First-principles data

HfTiO2S2 (Cmmm), at 16 GPa | MACE-MPA-0 (machine-learned potential) | volume: 14.2 Å³/atom